Calculated properties

| Crystal | Symmetry | Case | Method | Remark | Result |
|---|---|---|---|---|---|
| TlGaTe2 | - | sheet, -0.75% uniaxial strain in its plane, at right angles to a shortest lattice vector | DFT (PBEsol) | - | E_strain 0.349 meV atom⁻¹; uniaxial stress as force per unit width (positive for tension) -0.339 N/m |
| Mg2PrCu9 | P63/mmc | - | DFT (LDA) | doubtful | density of states within about 0.4 eV of the Fermi energy 1.016 states/eV per atom; spin polarization around the Fermi energy 57.42 % |
| Ag₂Au₉In₃Ni | P3m1 | - | MACE-MPA-0 (machine-learned potential) | - | C11 95.22 GPa; C12 91.05 GPa; C13 66.41 GPa; C33 105.8 GPa; C44 8.83 GPa |
| GeSi₂ | P-3m1 | +1% biaxial strain in the (0001) plane | HSE06@PBE | - | calculated minimum vertical band gap 1.639 eV |
| C₂N₄Si | Imma | - | DFT (PBEsol) | - | density of states within about 0.4 eV of the Fermi energy 0.075 states/eV per atom |
| Pb₃Si₃Sn₂ | P3m1 | - | MS2 | - | density of states within about 0.2 eV of the Fermi energy 0.452 states/eV per atom |
| Ge₂HfO₈Sn | Cmm2 | +2.25% biaxial strain in the (001) plane | DFT (LDA) | - | volume per atom 10.9 A^3/atom |
| CdFMnN | P-6m2 | at 5 GPa | DFT (PBEsol) | doubtful | density of states within about 0.2 eV of the Fermi energy 0.066 states/eV per atom; spin polarization around the Fermi energy 47.03 % |
| CdIn₂O₆Zn₂ | R3m | - | HSE03 | - | calculated energy gap 1.50 eV |
| AlAsInP | Pmm2 | at 1.5 GPa | DFT (PBE) | - | longest In bond length in the first coordination shell 2.616 Å; dilatation ΔV/V -2.215 % |
| InN₄Sc₃ | C2/m | C2/m order with 38% unlike pairs | PBE0 | - | calculated energy gap 2.62 eV |
| InGaPAs | R3m | - | PET-OMat-S (machine-learned potential) | - | volume per atom 25.1 A^3/atom |
| Ba4MnTaO8 | Cmmm | - | DFT (r2SCAN) | - | largest local magnetic moment (spin contribution) 3.750 μ_B |
| AgAlMo₂O₈ | P2 | - | DFT (PBE) | - | volume per atom 11.5 A^3/atom |
| AsC₂ClFe₄ | P-6m2 | - | DFT (PBEsol) | - | volume per atom 10.7 A^3/atom |
| Co₂Fe₃Mn₃ | P-4m2 | - | DFT (PBEsol) | doubtful | net spin moment 1.80 μB per atom |